Computed values

HSE06, as a correction to r2SCAN predicts that half-Heusler PtSbSc(110) (F-43m, no. 216) has a HSE06-calculated ionization energy (IE) of 4.06 eV and a HSE06 electron affinity of 3.12 eV.

HSE06, as a correction to r2SCAN+rVV10 gives monoclinic O7Si2Tl2(110) (C2/m, no. 12) a HSE06-calculated ionization energy (IE) of 7.87 eV and an electron affinity χ of the lowest-energy surface calculated with HSE06 of 5.21 eV.

HSE06, as a correction to r2SCAN+U gives the (010) surface of CaLaNiTaO6 (Pc) (against: GaAs) (remark: about 0.4 eV more on a face of like energy) a HSE06-calculated ionization energy (IE) of 7.07 eV and a HSE06 electron affinity of 1.90 eV.

HSE06, as a correction to r2SCAN+rVV10 gives trigonal BrPrRb2Te2(01-12) (P-3m1, no. 164) (against: GaAs) (remark: 4f levels left out) a HSE06-calculated ionization energy (IE) of 4.76 eV and a HSE06 electron affinity of 2.58 eV.

HSE06, as a correction to r2SCAN+rVV10 gives monoclinic O7Ti2W(001) (P21/m, no. 11) a HSE06-calculated ionization energy (IE) of 9.93 eV and an electron affinity χ of the lowest-energy surface calculated with HSE06 of 6.97 eV.

HSE06, as a correction to r2SCAN+U+rVV10 gives rhombohedral Mo2Ni6O17Sb2(0001) (R32, no. 155) a HSE06-calculated ionization energy (IE) of 9.40 eV and an electron affinity χ of the lowest-energy surface calculated with HSE06 of 6.37 eV.

HSE06, as a correction to r2SCAN+rVV10 gives triclinic Al4F30In4MgNi(1-10) (P-1, no. 2) (remark: about 0.7 eV more on a face of like energy) a HSE06-calculated ionization energy (IE) of 10.37 eV and an electron affinity χ of the lowest-energy surface calculated with HSE06 of 8.26 eV.

HSE06, as a correction to r2SCAN+rVV10 gives monoclinic BCuF6(100) (P21/c, no. 14) a HSE06-calculated ionization energy (IE) of 12.40 eV and an electron affinity χ of the lowest-energy surface calculated with HSE06 of 9.83 eV.

HSE06, as a correction to r2SCAN+U+rVV10 predicts that the (0001) surface of Ni2TiRe2TeO14 (R3) has a HSE06-calculated ionization energy (IE) of 9.67 eV and an electron affinity χ of the lowest-energy surface calculated with HSE06 of 5.81 eV.

HSE06, with the vacuum from r2SCAN+rVV10 predicts that the (100) surface of cristobalite-type BAsO4 (I-4) has a HSE06-calculated ionization energy (IE) of 11.30 eV and an electron affinity χ of the lowest-energy surface calculated with HSE06 of 4.42 eV.

HSE06, as a correction to r2SCAN+rVV10 gives the (010) surface of SiAsS (P2221) a HSE06-calculated ionization energy (IE) of 6.22 eV and a HSE06 electron affinity of 3.45 eV.

HSE06, as a correction to r2SCAN gives trigonal CTGS(10-10) (P321, no. 150) (against: SiC) a HSE06-calculated ionization energy (IE) of 8.74 eV and a HSE06 electron affinity of 2.86 eV.

HSE06, as a correction to r2SCAN+rVV10 predicts that the (001) surface of BaMo2O5F4 (P21) has a HSE06-calculated ionization energy (IE) of 9.17 eV and a HSE06 electron affinity of 5.89 eV.

HSE06, as a correction to r2SCAN+rVV10 gives the (001) surface of ScVO4 (P-1) (remark: about 0.3 eV more on a face of like energy) a HSE06-calculated ionization energy (IE) of 8.17 eV and an electron affinity χ of the lowest-energy surface calculated with HSE06 of 4.39 eV.

HSE06, as a correction to r2SCAN+rVV10 gives orthorhombic Ac4GaN5(100) (Cmc21, no. 36) (against: water) (remark: about 0.8 eV more on a face of like energy) a HSE06-calculated ionization energy (IE) of 2.68 eV and a HSE06 electron affinity of 1.14 eV.

HSE06, as a correction to r2SCAN+rVV10 predicts that the (10-10) surface of NiNb3F18 (P-3c1) (remark: the crystal distorts in a learned potential) has a HSE06-calculated ionization energy (IE) of 11.42 eV and an electron affinity χ of the lowest-energy surface calculated with HSE06 of 8.05 eV.

HSE06, as a correction to r2SCAN+rVV10 predicts that tetragonal MoNa4O4Te(101) (P-42m, no. 111) (against: GaAs) has a HSE06-calculated ionization energy (IE) of 4.73 eV and a HSE06 electron affinity of 1.73 eV.

HSE06, as a correction to r2SCAN+rVV10 predicts that the (100) surface of Li2SiSe3 (Cmc21) (against: water) has a HSE06-calculated ionization energy (IE) of 6.21 eV and a HSE06 electron affinity of 2.93 eV.

HSE06, as a correction to r2SCAN+rVV10 gives tetragonal CuK2P2Sc(001) (P-4m2, no. 115) a HSE06-calculated ionization energy (IE) of 1.75 eV and an electron affinity χ of the lowest-energy surface calculated with HSE06 of -0.36 eV.

HSE06, as a correction to r2SCAN+rVV10 gives monoclinic F4InO2Sb(100) (P2/c, no. 13) a HSE06-calculated ionization energy (IE) of 9.79 eV and an electron affinity χ of the lowest-energy surface calculated with HSE06 of 6.65 eV.

HSE06, as a correction to r2SCAN+rVV10 predicts that trigonal Br3Cl4GaI6Sn4(0001) (P-3, no. 147) has a HSE06-calculated ionization energy (IE) of 8.18 eV.

HSE06, as a correction to r2SCAN+rVV10 gives the (100) surface of K2CuP (Cmcm) a HSE06-calculated ionization energy (IE) of 1.76 eV and an electron affinity χ of the lowest-energy surface calculated with HSE06 of -0.12 eV.

HSE06, as a correction to r2SCAN+U gives orthorhombic Ba2MoO5(010) (Pna21, no. 33) (against: GaAs) (remark: about 1.0 eV more on a face of like energy) a HSE06-calculated ionization energy (IE) of 4.75 eV and a HSE06 electron affinity of 0.61 eV.

HSE06, as a correction to r2SCAN+rVV10 gives monoclinic O9SW2(100) (P21/c, no. 14) a HSE06-calculated ionization energy (IE) of 10.44 eV and an electron affinity χ of the lowest-energy surface calculated with HSE06 of 7.64 eV.